Computed values

We ran HSE06@PBE on GaAl4BN6 [Cm] (at 3 GPa) and found that its theoretical minimum direct band gap is 4.872 eV.

We ran HSE06@PBE on Al1 Ga2 In3 P6 [Cm] (+2.25% biaxial strain in the (001) plane, other dimensions held) and found that its theoretical minimum direct band gap is 1.668 eV.

We ran HSE06@PBE on Mo1 O9 W2 [Cmmm] (+2.25% biaxial strain in the (001) plane) and found that its theoretical minimum direct band gap is 2.372 eV.

We ran AM05 on As1 B6 N5 [Cm] and found that its theoretical minimum direct band gap is 1.153 eV.